Within PET-MAD-S 1.6 (machine-learned potential), LiRbTeBr6 in P312, #149 is found to have a Hill shear modulus of 5.22 GPa, a Young's modulus (Voigt–Reuss–Hill average) of 13.59 GPa, a single-crystal elastic constant C11 of 22.85 GPa, a single-crystal elastic constant C12 of 9.15 GPa, a single-crystal elastic constant C13 of 7.84 GPa and a single-crystal elastic constant C33 of 12.79 GPa. Within TM, zirconium ditelluride in R-3m, #166 is found to have a density of electronic states g(E) within roughly 0.2 eV on either side of the Fermi level of 0.277 states/eV per atom and a Fermi velocity averaged over the Fermi surface of 4.470 10⁵ m/s.